[r2SCAN+rVV10] CsRb3K4Br8 (space group R-3m): DOS effective mass m_d* of the conduction band = 0.38 m₀, conduction-band effective DOS at 300 K = 5.9e+18 cm⁻³, energy separation between the two lowest conduction bands = 0.92 eV, effective hole mass = 3.6 m₀, m*_DOS,h = 5.6 m₀, effective valence band density of states (300 K) = 3.4e+20 cm⁻³
[r2SCAN+rVV10] monoclinic Hf₃Cu₂Tl₂Se₈ (space group C2/m): DOS effective mass m_d* of the conduction band = 1.0 m₀, conduction-band effective DOS at 300 K = 2.5e+19 cm⁻³, energy separation between the two lowest conduction bands = 0.04 eV, effective hole mass = 0.52 m₀, m*_DOS,h = 1.7 m₀, effective valence band density of states (300 K) = 5.6e+19 cm⁻³
[r²SCAN] monoclinic PuHgAc₂O₈ (space group P2/m): DOS effective mass m_d* of the conduction band = 15 m₀, conduction-band effective DOS at 300 K = 1.5e+21 cm⁻³, energy separation to the next conduction band of the same spin = 0.51 eV, effective hole mass = 4.7 m₀, m*_DOS,h = 5.3 m₀, effective valence band density of states (300 K) = 3e+20 cm⁻³
[r²SCAN] rhombohedral CuPrO₂ (space group R-3m): DOS effective mass m_d* of the conduction band = 1.5 m₀, conduction-band effective DOS at 300 K = 4.7e+19 cm⁻³, energy separation between the two lowest conduction bands = 1.49 eV, effective hole mass = 2.1 m₀, m*_DOS,h = 4.7 m₀, effective valence band density of states (300 K) = 2.5e+20 cm⁻³